Calculated properties

## Sc₂Zr₂CBi₂ (I4/mmm, #139)
r²SCAN results
colour CIELAB (L*): 71
colour CIELAB (a*): -5
colour CIELAB (b*): 6
colour CIELAB (C*): 8

## K7CaLu2B15O30 (R32)
r²SCAN results
shear modulus: 21.5 GPa
Young's modulus: 55.8 GPa
Poisson ratio: 0.30
density: 2.91 g/cm³
hydrostatic bulk modulus: 46.3 GPa
universal anisotropy index: 4.4

## Co₄ScGe₂ (P4₂/mnm, #136)
r²SCAN results
site moments (Co): 1.67 μB

## Al₅Cu₅Sr₂ (Pmmm, #47)
r²SCAN results
formation energy: -0.28 eV per atom

## Ba2BiFeSe5 (Pnma)
HSE06 results
computed least direct gap: 1.89 eV
computed band gap with spin-orbit coupling: 1.75 eV

## Ni₅Li₃OF₁₁ (P1, #1)
r2SCAN+U results
volume: 10.3 Å³ per atom

## Li₂CuO₂ (lithium cuprate) (Immm, #71)
r²SCAN results
electron density of states mass: 12 m_e
effective density of conduction states at 300 K: 1.1e+21 per cm³
distance to the next conduction band of its spin: 2.11 eV
hole mass: 2.2 m_e
hole density of states mass: 9.9 m_e
effective density of valence states at 300 K: 7.8e+20 per cm³

## Ir₃CrTi₄ (P4/mmm, #123)
r²SCAN results
mean Bader basin volume (Ti): 9.3 Å³
mean Bader basin volume (Cr): 15.8 Å³
mean Bader basin volume (Ir): 21.2 Å³

## Sn₃AlSr₂ (Cm, #8)
r²SCAN results
volume: 29.5 Å³ per atom

## Ni₂HfB₄ (Immm, #71)
r²SCAN results
formation energy: -0.49 eV per atom

## InPd₄Se₈ (F-43m, #216)
r²SCAN results
volume: 23.7 Å³ per atom

## Zn₂IrNb (Pmmn, #59)
r²SCAN results
unscreened plasma energy of free electrons: 3.29 eV
least unscreened plasma energy over polarisations: 2.82 eV
lowest plasmon: 14.54 eV
sunlight absorbed by an opaque piece: 46 %
daylight through a 10 nm film: 20 %
width of hyperbolic range: 0.00 eV

## Zn₂Pt₃V (P4/mmm, #123)
r²SCAN results
elastic constant (C11): 349 GPa
elastic constant (C12): 86.9 GPa
elastic constant (C13): 168 GPa
elastic constant (C33): 266 GPa
elastic constant (C44): 102 GPa
elastic constant (C66): 69.3 GPa

## PaCs₂Se₃ (C2/m, #12)
r2SCAN+rVV10 results
electron mass (at 5° from a): 6.8 m_e
electron mass (at 5° from the normal to the ab plane): 8.3 m_e
electron mass (along b): 15 m_e

## Tb2NiAs2 (P63/mmc)
r²SCAN results
elastic constant (C11): 181 GPa
elastic constant (C12): 79.0 GPa
elastic constant (C13): 68.9 GPa
elastic constant (C33): 141 GPa
elastic constant (C44): 66.4 GPa

## Zn₁₅Zr₂Mg₂ (R-3m, #166)
r²SCAN results
electrons per atom (filled shells, Zr 4d): 3.8
band centre from the Fermi level (filled shells, Zr 4d): -1.85 eV
electrons per atom (filled shells, Zn 3d): 10
band centre from the Fermi level (filled shells, Zn 3d): -7.97 eV

## Ru5CuSi4 (P4/mmm)
r²SCAN results
field gradient Vzz (Cu): 0.83 ×10²¹ V/m²
field gradient's asymmetry (Cu): 0.00
quadrupole coupling size (Cu): 4.40 MHz
highest NQR line (Cu): 2.20 MHz

## AlVGe (P4/nmm, #129)
r²SCAN results
resistivity times mean free path along worst axis: 42.3 ×10⁻¹⁶ Ω m²

## InLiKCl₃ (P2₁/m, #11)
r2SCAN+SOC results
valence spin splitting: 0.00 meV
valence spin splitting coefficient α: 0.00 eV Å
conduction spin splitting: 0.00 meV
conduction spin splitting coefficient α: 0.00 eV Å

## Ta₂MnZn₂O₈ (C2/c, #15)
r2SCAN+U results
electrons per atom (filled shells, Zn 3d): 9.9
band centre from the valence band top (filled shells, Zn 3d): -5.49 eV
electrons per atom (filled shells, Mn 3d): 5.1
band centre from the valence band top (filled shells, Mn 3d): -2.12 eV
electrons per atom (filled shells, Ta 5d): 2.4
band centre from the valence band top (filled shells, Ta 5d): -4.87 eV

## La₈PTe₄S₃ (R-3m, #166)
r2SCAN+rVV10 results
unscreened plasma energy of free electrons: 2.40 eV
least unscreened plasma energy over polarisations: 1.54 eV
lowest plasmon: 1.93 eV
width of clear window above plasmon: 0.00 eV
sunlight absorbed by an opaque piece: 54 %
daylight through a 10 nm film: 74 %

## YScAu2Ge2 (P3m1)
HSE06 results
computed band gap with spin-orbit coupling: 0.00 eV

## Al₅Ru₂La (Immm, #71)
r²SCAN results
elastic constant (C11): 125 GPa
elastic constant (C12): 87.0 GPa
elastic constant (C13): 53.9 GPa
elastic constant (C22): 170 GPa
elastic constant (C23): 87.0 GPa
elastic constant (C33): 118 GPa

## GaMgN (P4/nmm, #129)
r²SCAN results
plasma frequency: 6.18 eV
rms Fermi velocity: 14.6 ×10⁵ m/s
resistivity times mean free path: 18.9 ×10⁻¹⁶ Ω m²
lowest plasma frequency: 0.81 eV
highest plasma frequency: 7.55 eV
resistivity times mean free path along best axis: 12.7 ×10⁻¹⁶ Ω m²

## Na₃OBr (trisodium oxybromide) (Pm-3m, #221)
r2SCAN+SOC results
valence split off energy: 0.051 eV
valence spin splitting: 0.00 meV
valence spin splitting coefficient α: 0.00 eV Å
conduction spin splitting: 0.00 meV
conduction spin splitting coefficient α: 0.00 eV Å

## shandite-type Pb₂Ni₃Se₂ (R-3m, #166)
HSE06 results
computed band gap: 0.00 eV

## BiAuPd (Cmcm, #63)
r²SCAN results
electrons per atom (filled shells, Pd 4d): 9.4
band centre from the Fermi level (filled shells, Pd 4d): -2.93 eV
electrons per atom (filled shells, Au 5d): 9.7
band centre from the Fermi level (filled shells, Au 5d): -4.13 eV
electrons per atom (filled shells, Bi 6s): 1.9
band centre from the Fermi level (filled shells, Bi 6s): -10.83 eV

## SnGe₂O₆ (C2/c, #15)
r²SCAN results
computed least direct gap slope with log volume: -4.61 eV
hydrostatic bulk modulus: 76.9 GPa

## ordered Mg₀.₅Zn₁.₅Rh (P2₁/m, #11)
r²SCAN results
elastic constant (C46): 8.6 GPa

## KZn2NpCl8 (R-3)
r2SCAN+U results
mean Bader charge (K): 0.92 e
mean Bader charge (Zn): 1.18 e
mean Bader charge (Np): 2.15 e
mean Bader charge (Cl): -0.68 e

## ordered SrSn₀.₅Ge₁.₅ (Pnma, #62)
r²SCAN results
resistivity times mean free path along worst axis: 198 ×10⁻¹⁶ Ω m²

## C11H17Br2InN4OS (P-1)
HSE06 results
computed least direct gap: 2.77 eV
computed band gap with spin-orbit coupling: 2.68 eV